Computed values

compound & space group & case & method & calculated band gap Eg [eV] \\
\hline
C3H6O & P2_1/c, no. 14 & external pressure of 3 GPa & HSE06+D3(BJ) & 5.22 \\
picotpaulite (Fe2TlS3) & - & - & PBEsol+DMFT & 0.00 \\
C2H6Zn & P21/c & at 2 GPa & HSE06+D3 & 5.36 \\
ZnCdTe2 & P-4m2, no. 115 & ε_[110] = -3%, uniaxial & RS-DDH & 1.50 \\